Calculated properties

TiTaW$_2$ (Pmmm) by GGA-PBEsol → a 3.162 Å, lattice parameter b 4.474 Å, unit-cell parameter c 4.533 Å, density 15.44 g/cm3, mean NN distance 2.740 Å
MgZnSe$_2$ (R$\bar{3}$m) by GGA-PBE → a 3.850 Å, unit-cell parameter c 18.84 Å, density 5.100 g/cm3, mean NN distance 2.707 Å, minimum nearest-neighbour distance for Zn 2.693 Å